Computed values

Q: What does r2SCAN+rVV10, calibrated give for Sr3Fe3SbSi2O14 (space group P321, #150)?
A: The δIS(¹²¹Sb) is 8.13 mm/s.